the orthorhombic Sr2PtH6 (110) surface in Cmce (slab thickness = 7.7 Å) was studied in optB88-vdW, where its valence band maximum below the vacuum level equals 3.87 eV.

Within HISS, the monoclinic In3GaN2As2 (010) surface in Cm (slab thickness = 7.7 Å) is found to have a valence band maximum below the vacuum level of 5.79 eV.

Within v2-sregTM, the monoclinic SrW2O6 (010) surface in C2/m (slab thickness = 8.8 Å) is found to have a valence band maximum below the vacuum level of 5.97 eV.

The (110) surface of La2I5 in P21/m (7.7 Å film) was studied in r2SCAN meta-GGA, where its valence band maximum below the vacuum level equals 4.47 eV.

the laurionite-type BaHOCl (010) surface (slab thickness = 4.8 Å) was studied in vdW-DF-cx, where its valence band maximum below the vacuum level equals 5.92 eV.

the rhombohedral BaLaNO (11-20) surface in R3m (slab thickness = 9.4 Å) was studied in HSE06 hybrid DFT, where its valence band maximum below the vacuum level equals 2.59 eV.

An isolated sheet of rhombohedral Bi2SSe2 in R3m (1-layer-thick film) was studied in rVV10 (remark: doubtful), where its valence band maximum below the vacuum level equals 6.52 eV.

Within HSEsol, an isolated sheet of monoclinic RhTeCl in C2/m (thickness of 2 layers) is found to have a valence band maximum below the vacuum level of 6.13 eV.

Within r2SCAN meta-GGA, an isolated sheet of Hf3Zr2S2Se8 is found to have a valence band maximum below the vacuum level of 6.05 eV.

the tetragonal AgPbSeF (100) surface in P4/nmm (slab thickness = 8.2 Å) was studied in DFT-LDA, where its valence band maximum below the vacuum level equals 5.14 eV.

The (001) surface of Mg3WO6 in P21/c (11.3 Å film) was studied in LAK, where its valence band maximum below the vacuum level equals 6.13 eV.

the rhombohedral CsLaTe2 (11-20) surface in R-3m (slab thickness = 11.7 Å) was studied in r²SCAN+D3(BJ)-ATM, where its valence band maximum below the vacuum level equals 4.23 eV.

the tetragonal CsNaPo (100) surface in P4/nmm (slab thickness = 13.4 Å) was studied in HSEsol, where its valence band maximum below the vacuum level equals 4.13 eV.

the monoclinic In2PAs (010) surface in Cm (slab thickness = 6.3 Å) was studied in HSE06 hybrid DFT, where its valence band maximum below the vacuum level equals 5.45 eV.

Within GGA-PBEsol, the (110) surface of SrReO3 in C2/m (15.6 Å film) is found to have a valence band maximum below the vacuum level of 3.45 eV.

Within HISS, the orthorhombic Ta3O7F (010) surface in Cmmm (slab thickness = 16.0 Å) is found to have a valence band maximum below the vacuum level of 7.15 eV.

Within HSEsol, the orthorhombic CsCNSe (100) surface in Pnma (slab thickness = 4.0 Å) is found to have a valence band maximum below the vacuum level of 6.28 eV.

Within HSE06 hybrid DFT, the (010) surface of MgMnBi2S4Cl2 in C2/m (7.7 Å film) (remark: not the ground state) is found to have a valence band maximum below the vacuum level of 6.26 eV.

An isolated sheet of CoC4N2H4Cl2 was studied in HSE06 hybrid DFT, where its valence band maximum below the vacuum level equals 6.62 eV.

A (010)-oriented film of SrSn2Se3 (~11 Å thick, indexed on the ordered crystal's axes, outermost Se replaced by S) was studied in HSE12, where its valence band maximum below the vacuum level equals 4.63 eV.

the antifluorite Mg2C (111) surface (slab thickness = 12.5 Å) was studied in WC, where its valence band maximum below the vacuum level equals 3.02 eV.

Within GGA-PBEsol, the tetragonal Sr2Ti2Bi2OF2 (100) surface in I4/mmm (slab thickness = 4.1 Å) is found to have a valence band maximum below the vacuum level of 3.32 eV.

The (100) surface of SrS3 in P-421m (6.7 Å film) was studied in mBEEF, where its valence band maximum below the vacuum level equals 5.85 eV.

the monoclinic LaTaO4 (001) surface (slab thickness = 11.5 Å) was studied in GGA-PBEsol, where its valence band maximum below the vacuum level equals 5.70 eV.